Formula	Symmetry	System	Functional	Length of the most stretched Co–Co bond at 0% shear strain [Å]	Length of the most stretched Co–Co bond at 1.4% shear strain [Å]	Length of the most stretched Co–Co bond at 3.5% shear strain [Å]	Length of the most stretched Co–Co bond at 7% shear strain [Å]	Length of the most stretched Co–Co bond at 8.8% shear strain [Å]	Length of the most stretched Co–Co bond at 9.5% shear strain [Å]
cobalt	P6₃/mmc	(0001)[11̄00] shear at a constant hydrostatic pressure of 4 GPa, other stress components relaxed, stress and strain relative to the hydrostatic state	PBEsol	2.427	2.444	2.473	2.538	2.584	2.608